Simulation summary

* CsTa3O12Se2 (No. 164): r²SCAN shifted to the HSE06 gap onset of direct absorption at 1 per μm 4.66 eV, theoretical onset above band gap 0.48 eV, onset of direct absorption at 10 per μm 4.84 eV, direct absorption at 589 nm 0.00 per μm, efficiency of an ideal solar cell 0.5 μm thick by direct absorption 0.0 %